Task: estimate the rev-vdW-DF2 result for scission of surface-bound AlH(CH₃) into surface-bound AlH and CH₃ on the Al/Rh termination of RhAl(110) (remark: this method missed its lab check; a bond is so stretched that an adsorbate may be little more than its pieces; the barrier may be far too high, as the path may not begin at the reactant's lowest pose).
Answer: activation barrier from the adsorbed reactant 1.35 eV

Q: What does optB88-vdW//rev-vdW-DF2 give for the surface reaction BH₂F_ads → BHF_ads + H_ads on single-crystal Mo(321) (remark: the same calculation in rev-vdW-DF2 missed its lab check)?
A: The activation barrier from the adsorbed reactant is 0.15 eV and the energy of the transition state relative to the gas-phase reactant is -1.72 eV.

Q: What does rev-vdW-DF2 give for the surface reaction NHNH_ads → NHN_ads + H_ads on single-crystal Rh(211) (remark: this method missed its lab check)?
A: The activation barrier from the adsorbed reactant is 1.03 eV and the energy of the transition state relative to the gas-phase reactant is -1.63 eV.

Task: estimate the rev-vdW-DF2 result for the reaction Ir(cyclo[CCHCHCHCH])(C2H4)2* → Ir(C2H4)2* + cyclo[CCHCHCHCH]* on Si-terminated IrSi(011) (axes b < a < c) (remark: this method missed its lab check).
Answer: activation barrier from the adsorbed reactant 0.97 eV

Task: estimate the RPBE//rev-vdW-DF2 result for cyclo[CH₂CH₂CH₂CH₂CH₂CH₂]* → cyclo[CH₂CH₂CH₂CH₂CH₂CH]* + H* on the Si-terminated (110) surface of Mo₃Si (remark: the barrier may be too low, as DFT didn't follow the whole path; the reactant is unbound in this method, so this means little).
Answer: activation barrier from the adsorbed reactant 1.59 eV

Task: estimate the rev-vdW-DF2 result for the dissociation of adsorbed COH to adsorbed OH and C on the Ru(0001) surface with atomic oxygen preadsorbed at a coverage of 9.8 nm⁻² (slab cell with a surface area of 1.02 nm²) (remark: this method missed its lab check on clean surfaces' barriers; the barrier may be too high, as the path starts above the reactants' lowest state).
Answer: activation barrier from the adsorbed reactant 2.22 eV, reverse activation barrier from the separately adsorbed products 1.14 eV and energy of the transition state less that on the clean surface, both relative to the gas 1.51 eV

Task: estimate the r²SCAN+rVV10//rev-vdW-DF2 result for the reaction Si2H6* → 2 SiH3* on Si-terminated hexagonal MoSi2(10-11) (remark: the same calculation in rev-vdW-DF2 missed its lab check; the saddle is mainly another motion than the bond's breaking).
Answer: activation barrier from the adsorbed reactant 0.82 eV and energy of the transition state relative to the gas-phase reactant 0.45 eV

Q: What does r²SCAN+rVV10//rev-vdW-DF2 give for the surface reaction BH₂F_ads → BHF_ads + H_ads on single-crystal W(110) (remark: the same calculation in rev-vdW-DF2 missed its lab check)?
A: The activation barrier from the adsorbed reactant is 0.01 eV and the energy of the transition state relative to the gas-phase reactant is -2.52 eV.

Task: estimate the optB88-vdW//rev-vdW-DF2 result for the reaction Ti(N(CH3)2)(NH2)(Cp)* → Ti(N(CH3)2)(Cp)* + NH2* on N/Ti-terminated TiN(100) (remark: the same calculation in rev-vdW-DF2 missed its lab check).
Answer: activation barrier from the adsorbed reactant 1.36 eV

Task: estimate the optB88-vdW//rev-vdW-DF2 result for the reaction Al(hfac)Cl2* → Al(hfac)Cl* + Cl* on Al-terminated θ-CuAl2(001) (hfac: hexafluoroacetylacetonate) (remark: the same calculation in rev-vdW-DF2 missed its lab check).
Answer: activation barrier from the adsorbed reactant 0.42 eV and energy of the transition state relative to the gas-phase reactant -2.45 eV

Task: estimate the rev-vdW-DF2 result for the reaction CH3CH2I* → CH3CHI* + H* on Ir(111) (remark: this method missed its lab check; a reactant or product has no intact minimum).
Answer: activation barrier from the adsorbed reactant 0.80 eV and energy of the transition state relative to the gas-phase reactant -0.37 eV

Task: estimate the optB88-vdW//rev-vdW-DF2 result for Br loss from SiBr₂I₂* to give SiBrI₂* and Br* on the Si-terminated (210) facet of TiSi (axis convention b < c < a) (remark: the same calculation in rev-vdW-DF2 missed its lab check; an adsorbate has partly split; an earlier saddle may be higher; it probably has a faster way to split; the saddle is mainly another motion than the bond's breaking).
Answer: activation barrier from the adsorbed reactant 0.09 eV

Q: What does RPBE//rev-vdW-DF2 give for the reaction MoO2Br2* → MoOBr2* + O* on Mo/N-terminated β-Mo2N(001) (remark: it probably has a faster way to split; further bonds break past the saddle)?
A: The activation barrier from the adsorbed reactant is 1.60 eV and the energy of the transition state relative to the gas-phase reactant is -2.02 eV.

Q: What does r²SCAN+rVV10//rev-vdW-DF2 give for the reaction WOF4* → WOF3* + F* on Si-terminated tetragonal WSi2(112) (remark: the same calculation in rev-vdW-DF2 missed its lab check; the saddle is mainly another motion than the bond's breaking; the top lies below the separated reactants or products)?
A: The activation barrier from the adsorbed reactant is -0.23 eV and the energy of the transition state relative to the gas-phase reactant is -0.85 eV.

Q: What does optB88-vdW//rev-vdW-DF2 give for the reaction Al(CH3)3Cl* → Al(CH3)3* + Cl* on Al/Co-terminated CoAl(110) (remark: the same calculation in rev-vdW-DF2 missed its lab check; the barrier may be too low, as DFT didn't follow the whole path)?
A: The activation barrier from the adsorbed reactant is 0.13 eV.

Q: What does rev-vdW-DF2 give for the reaction cyclo[CCHCCHCH]* → CHCCHCHC* on N-terminated ε-TaN(10-11) (remark: this method missed its lab check)?
A: The activation barrier from the adsorbed reactant is 1.17 eV.

Task: estimate the rev-vdW-DF2 result for δ-Ni₂Si(100) (axes b < a < c), Ni-terminated: cyclo[CH(SiCl₃)CHCHCHCH]* → cyclo[CH(SiCl₂)CHCHCHCH]* + Cl* (remark: this method missed its lab check; the barrier may be too low, as DFT didn't follow the whole path).
Answer: activation barrier from the adsorbed reactant 1.22 eV and energy of the transition state relative to the gas-phase reactant -0.99 eV

Task: estimate the optB88-vdW//rev-vdW-DF2 result for the elementary step CH₃C(CH₂)CH₃* → CH₃C(CH₂)CH₂* + H* at the Al/Ni-terminated (110) surface of NiAl (remark: the same calculation in rev-vdW-DF2 missed its lab check).
Answer: activation barrier from the adsorbed reactant 0.96 eV and energy of the transition state relative to the gas-phase reactant 0.39 eV

Q: What does r²SCAN+rVV10//rev-vdW-DF2 give for the reaction cyclo[CH(SiCl3)CHCHCHCH]* → (Cp)* + SiCl3* on Si-terminated CoSi2(111) (remark: the same calculation in rev-vdW-DF2 missed its lab check)?
A: The activation barrier from the adsorbed reactant is 1.23 eV and the energy of the transition state relative to the gas-phase reactant is 0.36 eV.

Task: estimate the RPBE//rev-vdW-DF2 result for the surface reaction CH₃C(CH)OH_ads → CH₃C(CH)O_ads + H_ads on single-crystal Cu(111).
Answer: activation barrier from the adsorbed reactant 0.94 eV

Q: What does optB88-vdW//rev-vdW-DF2 give for CH₃NH₂(ads) → CH₂NH₂(ads) + H(ads) on Si-terminated RhSi(011) (MnP type, axes b < a < c) (remark: the same calculation in rev-vdW-DF2 missed its lab check)?
A: The activation barrier from the adsorbed reactant is 1.59 eV and the energy of the transition state relative to the gas-phase reactant is 0.14 eV.

Q: What does optB88-vdW//rev-vdW-DF2 give for the reaction AlH(Cp)* → Al(Cp)* + H* on Al/Sc-terminated Al3Sc(111) (remark: the same calculation in rev-vdW-DF2 missed its lab check)?
A: The activation barrier from the adsorbed reactant is 0.25 eV.

Q: What does r²SCAN+rVV10//rev-vdW-DF2 give for C4* (star) → CCC* + C* on NbSi₂(101̄2) (Si-terminated) (star-C4: three bare carbon atoms around a fourth) (remark: the same calculation in rev-vdW-DF2 missed its lab check; the surface itself rearranges)?
A: The activation barrier from the adsorbed reactant is 0.99 eV.

Task: estimate the r²SCAN+rVV10//rev-vdW-DF2 result for the decomposition step of surface-bound cyclic CH(SiH)CHCHCHCH to cyclic CH(Si)CHCHCHCH plus adsorbed H on Co/Si-terminated CoSi(100) (remark: the same calculation in rev-vdW-DF2 missed its lab check; the slab's lower magnetic state isn't used).
Answer: activation barrier from the adsorbed reactant 0.42 eV